Calculated properties

Crystal, Space group, Case, Functional, Remark, Result
Pd2NiPtGe4, "Pm, monoclinic", (2+2) SL, GGA-PBE, -, density of states within about 0.4 eV of the Fermi level 0.284 states/eV per atom
YNi2, "Fd-3m, cubic", -, GGA-PBEsol, -, density of states within about 0.4 eV of the Fermi level 0.656 states/eV per atom
tulameenite (FePt2Cu), -, -, GGA-PBE, not the ground state, density of states within about 0.4 eV of the Fermi level 0.743 states/eV per atom; spin polarisation near the Fermi level -52.05 %; largest spin moment on one atom 3.200 μB
HfBiZn, Pmmn, 2 + 2 superlattice, DFT-LDA, -, density of states within about 0.4 eV of the Fermi level 0.521 states/eV per atom
HfVRe, "Imma, orthorhombic", -, GGA-PBE, -, density of states within about 0.4 eV of the Fermi level 0.584 states/eV per atom
HfZrW2N4, P-6m2, 1 + 1 superlattice, revTPSS, -, density of states within about 0.4 eV of the Fermi level 0.187 states/eV per atom
PdPtNi2Ge4, "Pm, monoclinic", (2+2) SL, GGA-PBE, -, density of states within about 0.4 eV of the Fermi level 0.314 states/eV per atom
ordered Sn0.25Si0.25Ge0.5, "P-4m2, tetragonal", -, DFT-LDA, -, density of states within about 0.4 eV of the Fermi level 0.072 states/eV per atom
Ag2CuAl, P4/mmm, -, GGA-PBE, -, density of states within about 0.4 eV of the Fermi level 0.281 states/eV per atom
Ta, Im-3m, -, GGA-PBE, -, density of states within about 0.4 eV of the Fermi level 1.321 states/eV per atom
ordered Ba0.5Sr0.5PtAs, "P-6m2, hexagonal", (2+2) SL, DFT-LDA, "doubtful: differences from other cells or methods may come from unequal k-meshes, smearings or other settings", density of states within about 0.4 eV of the Fermi level 0.564 states/eV per atom
FeNiB2, "Pmc21, orthorhombic", (1+1) SL, GGA-PBEsol, "doubtful: the average over energy may be far from the value at the Fermi level itself, and can even change the other way", density of states within about 0.4 eV of the Fermi level 0.404 states/eV per atom
ordered Ta0.5Nb0.5C, "Pmm2, orthorhombic", -, LAK, -, density of states within about 0.4 eV of the Fermi level 0.707 states/eV per atom
NbMoN2, "P-3m1, trigonal", -, GGA-PBEsol, -, density of states within about 0.4 eV of the Fermi level 0.385 states/eV per atom
AgCuSn, "I4/mmm, tetragonal", -, GGA-PBEsol, -, density of states within about 0.4 eV of the Fermi level 0.332 states/eV per atom
NiB, Pnma, -, GGA-PBEsol, -, density of states within about 0.4 eV of the Fermi level 0.410 states/eV per atom